When a superlattice of alternating (111) layers of perovskite SrZrO3 and BaZrO3 (2 and 2 cation planes in turn, stress-free, space group P-1, pseudocubic axes a ≤ b ≤ c) is calculated with r2SCAN+rVV10 (remark: not checked against measurements), the unit-cell edge length a is 4.135 angstrom, the b is 4.156 angstrom, the lattice parameter c is 4.157 angstrom, the V/Z is 71.44 Å^3, the mean angle subtended at a shared anion by adjacent octahedral cations is 163.9 ° and the maximum angular distortion of the unit cell from 90° is 0.2 °.